clean Pt(111) surface after uptake of 5.0 H atoms/nm², cell area 0.80 nm² by r2SCAN+rVV10 (remark: from a provisional projection; r2SCAN+rVV10's magnetism here may be an artefact) → baseline mean ICOHP per surviving Pt–Pt back bond, prior to modification, surface Pt that goes on to bond 1 added H -1.08 eV, ICOHP_avg,after of retained Pt–Pt back bonds for surface Pt coordinated by 1 added H -0.99 eV